Q: What does HSE06 give for La₅Lu₃Si₈O₂₈ in P1 (remark: doubtful: it includes the strain energy of another functional's geometry)?
A: The excess enthalpy over a mechanical mixture of P43212 Lu₂Si₂O₇ and P43212 La₂Si₂O₇ is 18.22 meV atom⁻¹.